Calculated properties

zinc-blende aluminum arsenide(110) surface, 12.2 Å thick film; HSE06+D3(BJ); ionization potential: 5.81 eV [lab value: AlAs (F-43m): ionisation energy = 6 eV]
AuAlC2N4(010) surface [C2/m], 4.8 Å thick film; GGA-PBEsol; ionization potential: 5.64 eV
Sc3Al2N5(110) surface [I4/mmm], 4.3 Å thick film; GGA-PBEsol; ionization potential: 3.55 eV
B1 lithium chloride(110) surface, 14.3 Å thick film; LAK; ionization potential: 7.16 eV
orthorhombic zinc monoarsenide(010) surface, 7.3 Å thick film; HSE06@PBE; ionization potential: 5.32 eV
HfSiO4 (hafnium silicate) [I4_1/amd], (110)-oriented surface, 11.6 Å thick film; revPBE; ionization potential: 7.64 eV
orthorhombic lanthanum tantalate(010) surface, 22.5 Å thick film; vdW-DF-C09; ionization potential: 6.03 eV
antifluorite rubidium sulfide(111) surface, 4.5 Å thick film; HSE06@PBE; ionization potential: 3.58 eV